Ag3 Mn1 Se4 in No. 121 / AM05 / N(E) within ~0.2 eV of EF 0.579 states/eV per atom / spin polarization P close to the Fermi level 55.54 % / largest local magnetic moment (spin contribution) 2.976 μ_B
N1 Ni2 Sn2 Sr2(010) surface in No. 12, 6.2 Å thin film / DFT-HSE06 / N(E) within ~0.2 eV of EF 0.303 states/eV per atom
Pt3 Sn1(101̄0) surface in No. 194, 9.8 Å thin film / DFT-r2SCAN / N(E) within ~0.2 eV of EF 0.769 states/eV per atom
N4 Nb1 W2 Zr1(112̄0) surface in No. 187, 4.4 Å thin film / DFT-PBEsol / N(E) within ~0.2 eV of EF 0.524 states/eV per atom